Calculations on one Na atom on free-standing monolayer 1H-MoS2 with two S vacancies, one in each face and as close as they can be, at 6% biaxial tension with rev-vdW-DF2 on r2SCAN+rVV10 geometries (remark: the same calculation in r2SCAN+rVV10 missed its lab check) yield an adsorption energy at the most stable site, relative to the isolated atom (positive = bound) of 2.44 eV and a lowest-energy-site energy with respect to an adatom on the pristine monolayer of -0.40 eV.
Calculations on one Sr atom on a free-standing octahedral (1T) PtSe$_2$ monolayer missing one Se atom from its upper face with HSE06+rVV10 on r2SCAN+rVV10 geometries (remark: the same calculation in r2SCAN+rVV10 missed its lab check) yield an adsorption energy at the most stable site, relative to the isolated atom (positive = bound) of 4.44 eV, a transition-state energy for penetration relative to the free atom of -1.47 eV, a lowest-energy-site energy with respect to an adatom on the pristine monolayer of -1.78 eV and a transition-state energy of through-layer migration, adatom on the pristine layer as reference of 1.19 eV.
With r2SCAN+rVV10, we obtain for one Pb atom on free-standing monolayer GaS with one S vacancy in the upper face (remark: this method missed its lab check) an adsorption energy at the most stable site, relative to the isolated atom (positive = bound) of 2.46 eV, a transition-state energy for penetration relative to the free atom of 0.83 eV, a lowest-energy-site energy with respect to bulk lead of 0.64 eV, a relative energy of the pass-through transition state (zero: Pb atom in its bulk) of 3.93 eV, a lowest-energy-site energy with respect to an adatom on the pristine monolayer of -1.71 eV and a transition-state energy of through-layer migration, adatom on the pristine layer as reference of 1.58 eV.
With r2SCAN+rVV10, we obtain for single V atom on freestanding pristine monolayer 1T-PtSe$_2$ (remark: this method missed its lab check; at its deepest site the atom has taken the place of one Pt, which it pushed off) an adsorption energy at the most stable site, relative to the isolated atom (positive = bound) of 4.31 eV and a lowest-energy-site energy with respect to bulk vanadium of 0.60 eV.
With PBEsol on rescaled r2SCAN geometries, we obtain for interstitial N paired with F sitting off-centre in the Ru vacancy in ruthenium (Ru) (P6$_3$/mmc) (96-site supercell, 4.24 Å apart, sharing 1 host neighbour, F beside 5 Ru, N beside 5 Ru) (remark: not checked against measurements; may include binding to the vacancy beside F; the interaction reaches far, so further shells and periodic images may matter) an E$_b$ (positive if bound) of 0.304 eV.
With PBEsol on rescaled r2SCAN geometries, we obtain for interstitial N paired with interstitial O in ruthenium aluminide (RuAl) (Pm$\bar{3}$m) (CsCl type structure, 108-site supercell, 3.02 Å apart, sharing no host neighbours, N beside 2 Al and 4 Ru, O beside 2 Al and 2 Ru) (remark: not checked against measurements; the interaction reaches far, so further shells and periodic images may matter) an E$_b$ (positive if bound) of -0.344 eV.
With RPBE on r2SCAN+rVV10 geometries, we obtain for one Nb atom on free-standing pristine monolayer 1T-PtS2 (remark: the same calculation in r2SCAN+rVV10 missed its lab check; at its deepest site the atom has taken the place of one Pt, which it pushed off) an adsorption energy at the most stable site, relative to the isolated atom (positive = bound) of 5.96 eV.
With rev-vdW-DF2 on r2SCAN+rVV10 geometries, we obtain for single Cr atom on freestanding pristine monolayer 1T-PtS$_2$ (remark: the same calculation in r2SCAN+rVV10 missed its lab check; at its deepest site the atom has taken the place of one Pt, which it pushed off) an adsorption energy at the most stable site, relative to the isolated atom (positive = bound) of 3.02 eV.
With RPBE on rescaled r2SCAN geometries, we obtain for the Mg-O pair (Mg on Mo's site and interstitial O) in Mo (Im-3m) (108-site supercell, 1.84 Å apart, sharing 4 host neighbours, O beside 5 Mo) (remark: not checked against measurements; the interaction reaches far, so further shells and periodic images may matter) an E$_b$ (positive if bound) of 1.123 eV.
Calculations on a single Sr atom adsorbed on a free-standing 1H-MoS$_2$ monolayer containing one substitutional Re at one Mo site with HSE06+rVV10 on r2SCAN+rVV10 geometries (remark: the same calculation in r2SCAN+rVV10 missed its lab check) yield an adsorption energy at the most stable site, relative to the isolated atom (positive = bound) of 2.14 eV, a transition-state energy for penetration relative to the free atom of 5.19 eV, a lowest-energy-site energy with respect to an adatom on the pristine monolayer of -0.56 eV and a transition-state energy of through-layer migration, adatom on the pristine layer as reference of 6.77 eV.
With r2SCAN+rVV10, we obtain for Zn single atom + V_Te(top) in free-standing 1H-MoTe$_2$ monolayer (remark: this method missed its lab check) an adsorption energy at the most stable site, relative to the isolated atom (positive = bound) of 1.86 eV, a transition-state energy for penetration relative to the free atom of 0.97 eV, a lowest-energy-site energy with respect to bulk zinc of -0.18 eV, a relative energy of the pass-through transition state (zero: Zn atom in its bulk) of 2.66 eV, a lowest-energy-site energy with respect to an adatom on the pristine monolayer of -1.65 eV and a transition-state energy of through-layer migration, adatom on the pristine layer as reference of 1.18 eV.
With rev-vdW-DF2 on r2SCAN+rVV10 geometries, we obtain for one Cd atom on free-standing monolayer 1H-MoSe2 with O in place of one Se of the upper face (remark: the same calculation in r2SCAN+rVV10 missed its lab check) an adsorption energy at the most stable site, relative to the isolated atom (positive = bound) of 0.35 eV, a transition-state energy for penetration relative to the free atom of 4.91 eV, a lowest-energy-site energy with respect to an adatom on the pristine monolayer of -0.18 eV and a transition-state energy of through-layer migration, adatom on the pristine layer as reference of 5.08 eV.
With PBEsol on rescaled r2SCAN geometries, we obtain for the C-N pair (both atoms off-center substitutionals on Ni sites) in nickel monosilicide (NiSi) (Pnma) (MnP type structure, 96-site supercell) (remark: not checked against measurements; may include binding to the vacancies beside the guests; the two sharing one site, which wasn't tried, may be lower; the interaction reaches far, so further shells and periodic images may matter) an E$_{bind}$ for the most energetically favourable geometry found (positive if bound) of 1.165 eV.
Calculations on one S atom on free-standing monolayer h-BN with a four-atom hole (one N and its three neighbours) with rev-vdW-DF2 on r2SCAN+rVV10 geometries (remark: barely checked against measurements) yield an adsorption energy at the most favorable site (isolated-atom reference, positive if exothermic) of 5.79 eV.
Calculations on interstitial C paired with V substituting for Cu in copper (Cu) (Fm$\bar{3}$m) (108-site supercell, 1.83 Å apart, sharing 4 host neighbours, C beside 5 Cu) with RPBE on rescaled r2SCAN geometries (remark: not checked against measurements) yield an E$_b$ (positive if bound) of 1.068 eV.
With RPBE on rescaled r2SCAN geometries, we obtain for the O_i–O_i defect pair in tungsten (W) (Im$\bar{3}$m) (108-site supercell) (remark: not checked against measurements; the interaction reaches far, so further shells and periodic images may matter) an E$_{bind}$ for the most energetically favourable geometry found (positive if bound) of 1.267 eV.
With HSE06+rVV10 on r2SCAN+rVV10 geometries, we obtain for one Ga atom on free-standing monolayer 1H-MoTe2 with O in place of one Te of the upper face (remark: the same calculation in r2SCAN+rVV10 missed its lab check) an adsorption energy at the most stable site, relative to the isolated atom (positive = bound) of 2.46 eV, a transition-state energy for penetration relative to the free atom of 0.19 eV, a lowest-energy-site energy with respect to an adatom on the pristine monolayer of -0.82 eV and a transition-state energy of through-layer migration, adatom on the pristine layer as reference of 1.83 eV.
Calculations on the Mn_Co + N_i defect complex in cobalt (Co) (Fm$\bar{3}$m) (108-site supercell, 3.96 Å apart, sharing 1 host neighbour, N beside 6 Co) with RPBE on rescaled r2SCAN geometries (remark: not checked against measurements) yield an E$_b$ (positive if bound) of -0.014 eV.
Calculations on the F-O pair (both atoms off-center substitutionals on Ir sites) in iridium (Ir) (Fm$\bar{3}$m) (108-site supercell, 2.36 Å apart, on lattice sites 2.72 Å apart, sharing no host neighbours, F beside 3 Ir, O beside 2 Ir) with DFT (r2SCAN) (remark: this method missed its lab check on indium's pairs in Cu and Ag; may include binding to the vacancies beside the guests; the interaction reaches far, so further shells and periodic images may matter) yield an E$_b$ (positive if bound) of 0.555 eV.
Calculations on a single Se atom on a pristine freestanding 1H-WS$_2$ monolayer with r2SCAN+rVV10 (remark: barely checked against measurements) yield an adsorption energy at the most favorable site (isolated-atom reference, positive if exothermic) of 1.35 eV.
With DFT (r2SCAN), we obtain for the N-N pair (interstitial N) in Rh (Fm-3m) (108-site supercell, 4.66 Å apart, sharing no host neighbours, each N beside 6 Rh) (remark: not checked against measurements) an E$_b$ (positive if bound) of -0.019 eV.
With RPBE on r2SCAN+rVV10 geometries, we obtain for one Cd atom on free-standing monolayer 1H-WS2 with O in place of one S of the upper face (remark: the same calculation in r2SCAN+rVV10 missed its lab check) an adsorption energy at the most stable site, relative to the isolated atom (positive = bound) of -0.23 eV, a transition-state energy for penetration relative to the free atom of 9.48 eV, a lowest-energy-site energy with respect to an adatom on the pristine monolayer of 0.08 eV and a transition-state energy of through-layer migration, adatom on the pristine layer as reference of 9.33 eV.
With DFT (r2SCAN), we obtain for the W_Al + O_i defect complex in copper dialuminide (CuAl$_2$) (I4/mcm) (θ phase structure, 96-site supercell, 3.90 Å apart, sharing no host neighbours, O beside 4 Al) (remark: not checked against measurements; the interaction reaches far, so further shells and periodic images may matter) an E$_b$ (positive if bound) of -0.110 eV.
With RPBE-D3(0) on r2SCAN+rVV10 geometries, we obtain for one F atom on free-standing graphene with a divacancy whose 4 rim atoms each carry one H (remark: barely checked against measurements) an adsorption energy at the most favorable site (isolated-atom reference, positive if exothermic) of 2.49 eV, an E(adsorbed) − E(sheet) − ½E(F$_2$), deepest site of -1.51 eV and a relative stability vs an adatom on the pristine sheet at the deepest site (negative = more stable) of -0.96 eV.